Simulation summary

Mg5Ag4Ga [P4/mmm, no. 123] by r²SCAN => formation energy per atom -0.19 eV atom⁻¹
NaCa2PuS4 [P2/m] by r²SCAN => formation energy per atom -2.17 eV atom⁻¹
C22H20Ag2F6N4O6S2 [P-1] by r²SCAN+rVV10 => formation energy per atom -0.40 eV atom⁻¹
KCoZrS3 [P2_1/m, no. 11] by r²SCAN => formation energy per atom -1.45 eV atom⁻¹
C18H11ClN3O4Re [P-1, no. 2] by r²SCAN+rVV10 => formation energy per atom -0.23 eV atom⁻¹
Hf2Zr8MnSb5 [I422] by r²SCAN => formation energy per atom -0.68 eV atom⁻¹
CaZrCu4Al2 [P-6m2] by r²SCAN => formation energy per atom -0.29 eV atom⁻¹
RbBiIF3 [C2/m, no. 12] by r²SCAN => formation energy per atom -2.31 eV atom⁻¹